Simulation summary

A sheet of Zr6S3Se8Cl (middle pair) was studied in GGA-PBEsol, where its lattice parameter a equals 12.77 angstrom, its b-axis length equals 22.10 angstrom, its separation of the outermost nuclei along the surface normal equals 3.299 angstrom and its shortest Cl···Cl pair distance d_min equals 6.367 angstrom.
Within HSE, Ba substituting for Rb in RbICl (P-1) (1 in 10) is found to have a lattice parameter a of 4.652 angstrom, a b-axis length of 4.640 angstrom, a unit-cell edge length c of 12.05 angstrom, a ⟨dNN⟩ (dopant site, 5-fold coordination) of 3.081 angstrom and a volumetric strain based on volume per atom of -1.007 %.
Within r²SCAN, Ca₂Fe₂Ge₂N (C2/m, #12) is found to have a lattice parameter a of 10.70 angstrom, a b-axis length of 3.946 angstrom and a unit-cell edge length c of 6.917 angstrom.
A phosphorus substitutional on tellurium in Ba₆S₅Te (C2/m, #12) (1-in-4 replacement) was studied in HSE, where its lattice parameter a equals 7.979 angstrom, its b-axis length equals 13.81 angstrom, its unit-cell edge length c equals 7.935 angstrom, its ⟨dNN⟩ (dopant site, 6-fold coordination) equals 3.291 angstrom and its volumetric strain based on volume per atom equals -0.872 %.
Re substituting for Mo in WMoS3Se (P-1) (1 in 4) was studied in r2SCAN+D3(BJ), where its lattice parameter a equals 3.192 angstrom, its b-axis length equals 5.549 angstrom, its unit-cell edge length c equals 12.97 angstrom, its ⟨dNN⟩ (dopant site, 6-fold coordination) equals 2.433 angstrom and its volumetric strain based on volume per atom equals -0.240 %.
A magnesium substitutional on indium (site 1 of 2) in Au₁₃In₃ (P6̄m2, #187) (1-in-6 replacement) was studied in r²SCAN, where its lattice parameter a equals 5.888 angstrom, its unit-cell edge length c equals 9.616 angstrom, its ⟨dNN⟩ (dopant site, 12-fold coordination) equals 2.917 angstrom and its volumetric strain based on volume per atom equals -0.768 %.
A silver substitutional on titanium (next to 12 Co and 4 Ti) in Ti₃NbCo₈ (Cm, #8) (1-in-9 replacement) was studied in r²SCAN, where its lattice parameter a equals 8.093 angstrom, its b-axis length equals 4.673 angstrom, its unit-cell edge length c equals 8.094 angstrom, its ⟨dNN⟩ (dopant site, 16-fold coordination) equals 2.779 angstrom and its volumetric strain based on volume per atom equals 0.240 %.
A sulfur substitutional on oxygen (site 3 of 3) in huntite-type LaFe₃B₄O₁₂ (dopant: S, 4.17%) was studied in HSE (remark: not the ground state), where its lattice parameter a equals 9.624 angstrom, its unit-cell edge length c equals 7.807 angstrom, its mean dopant–nearest-neighbour distance equals 1.788 angstrom and its volumetric strain based on volume per atom equals 2.865 %.
Within r²SCAN, CaLaFe₂O₆ (Pmn2₁, #31) is found to have a lattice parameter a of 7.674 angstrom, a b-axis length of 5.450 angstrom and a unit-cell edge length c of 5.432 angstrom.
Within r²SCAN, a bismuth substitutional on niobium in B1 NbC (1-in-16 replacement) is found to have a lattice parameter a of 4.525 angstrom, a ⟨dNN⟩ (dopant site, 6-fold coordination) of 2.348 angstrom and a volumetric strain based on volume per atom of 2.901 %.
SrAs2S4 (P1) was studied in r²SCAN, where its lattice parameter a equals 5.659 angstrom, its b-axis length equals 5.951 angstrom, its unit-cell edge length c equals 5.954 angstrom, its mass per unit volume equals 3.286 g/cc, its average distance from each atom to its closest neighbor equals 2.325 angstrom and its average S nearest-neighbor distance equals 2.245 angstrom.
FeIr4Rh3 (C2/m) was studied in r²SCAN, where its lattice parameter a equals 18.11 angstrom, its b-axis length equals 2.705 angstrom, its unit-cell edge length c equals 4.680 angstrom, its mass per unit volume equals 16.97 g/cc, its average distance from each atom to its closest neighbor equals 2.666 angstrom and its interaxial angle β in the conventional cell equals 104.7 degrees.